First-principles data

cubic tungsten trisulfide (WS3) (No. 221) / PBEsol / electronic DOS in a window of about ±0.2 eV centered on the Fermi energy: 0.623 states/eV per atom
CoCuZnAl (P4mm), at 8 GPa / PBE / electronic DOS in a window of about ±0.2 eV centered on the Fermi energy: 0.421 states/eV per atom / ⟨v_F⟩: 4.861 10⁵ m/s / near-E_F spin polarization: 10.10 % / largest local magnetic moment (spin contribution): 0.155 Bohr magnetons
monoclinic OsFeSb3As (No. 6) / PBE (remark: doubtful) / electronic DOS in a window of about ±0.2 eV centered on the Fermi energy: 0.228 states/eV per atom
orthorhombic Ca2Hf2SiCl5 (No. 71), at the lattice parameters of Sr2Hf2SiCl5 / PBEsol (remark: doubtful) / electronic DOS in a window of about ±0.2 eV centered on the Fermi energy: 0.260 states/eV per atom
orthorhombic NbAlB4 (No. 47), +2.4% biaxial strain parallel to (100), zero out-of-plane strain / PBE / electronic DOS in a window of about ±0.2 eV centered on the Fermi energy: 0.234 states/eV per atom / elastic strain energy: 17.38 meV per atom / mean in-plane normal stress in the tension-positive convention: 12.34 GPa
trigonal WVS2Se2 (No. 156), (0001)-plane biaxial strain: +1% / SCAN / electronic DOS in a window of about ±0.2 eV centered on the Fermi energy: 0.125 states/eV per atom / near-E_F spin polarization: -57.39 % / largest local magnetic moment (spin contribution): 1.013 Bohr magnetons
monoclinic Ni3Sn2Sb2 (No. 12), +3% strain applied along the [001] axis / PBE / electronic DOS in a window of about ±0.2 eV centered on the Fermi energy: 0.404 states/eV per atom
monoclinic AuAl2Bi2 (No. 15) / PBEsol / electronic DOS in a window of about ±0.2 eV centered on the Fermi energy: 0.355 states/eV per atom